According to DFT (r2SCAN), Ge on the As site in cubic ScBa$_{2}$AsO$_{6}$ in Fm-3m (1 out of 4) has a theoretical largest energy gap near the Fermi level of 3.450 eV and a theoretical gap between the highest occupied and lowest unoccupied levels of 0.000 eV.